Computed values

Crystal; Space group; measured; Theory; Remark; Magnetic moment [μB per atom]
L21 AlMnCo₂; -; saturation moment per atom = 1 μB; DFT (r2SCAN); -; 1.0
Ti₄C₃Sb; No. 166; -; DFT (r2SCAN); the magnetic order is undecided; 0.1